formula & case & theory & remark & ΔE$_{B}$(Cl 2p3/2) relative to Al-bonded Cl in AlCl$_{3}$ gas [eV] \\
\hline
silanol-terminated SiO$_{2}$ (α-cristobalite, (101) face) with 4.9 single ≡Si–OH sites per nm² & Cl atom (bonded to Al; accepting an H bond from O; one of 2 alike) of intact adsorbed AlCl3, surface coverage 0.61 nm⁻² & HSE06 ΔSCF on r2SCAN+rVV10 geometries & not checked against measurements & -1.41 \\